orthorhombic CoAu₅ (Cmmm, no. 65)
functional: r²SCAN
remark: not the ground state
V/N: 16.8 Å³/atom